Calculated properties

Task: estimate the GGA-PBEsol result for CdZn3Se2Te2 [Pm].
Answer: heat of formation -0.50 eV/atom

Task: estimate the r²SCAN result for HgBe3Te4 [P-43m, cubic] (under biaxial strain of +3% in the (110) plane, other dimensions fixed) (remark: doubtful).
Answer: average high-frequency dielectric constant 8.143 and orientationally averaged refractive index in the long-wavelength limit 2.854

Q: What does SOGGA give for CdZn2Ti3 [Cmmm, orthorhombic] (with the lattice vectors of Ti3Zn2Ga)?
A: The electronic density of states near the Fermi level (within about 0.2 eV) is 1.123 states/eV per atom and the largest single-site spin moment (m_max) is 0.000 μB.

Q: What does PET-OMat-S (machine-learned potential) give for graphitic ZnO?
A: The maximum phonon frequency at Γ (simulation cell) is 513.7 1/cm.

Q: What does PET-OMAD-S (machine-learned potential) give for Cs4IF3 [Pm-3m, cubic]?
A: The bulk modulus K is 15 GPa.

Q: What does r²SCAN give for Hg2Cd2Se3Te [Pm, monoclinic]?
A: The cell parameter a is 7.233 Å, the lattice parameter b is 4.434 Å, the lattice parameter c is 7.652 Å, the theoretical density is 6.702 g cm⁻³, the mean nearest-neighbor separation is 2.688 Å and the conventional unit-cell parameter β is 90.03 deg.

Task: estimate the GGA-PBEsol result for Ga2AgMo [P4/mmm, tetragonal].
Answer: product of resistivity and electron mean free path in the ab plane 11.52 10⁻¹⁶ Ω m², ρ × λ parallel to the c axis 9.246 10⁻¹⁶ Ω m², ν (Hill average) 0.328, polycrystalline longitudinal elastic wave velocity vl 5.014 km/s, aggregate shear-wave velocity VS 2.539 km/s and Debye temperature from elastic wave velocities 342.7 K

Q: What does mBEEF give for AlCuIrTa [F-43m, cubic] (remark: doubtful: the gap is so narrow that the bands may be inverted)?
A: The me* is 0.33 m0.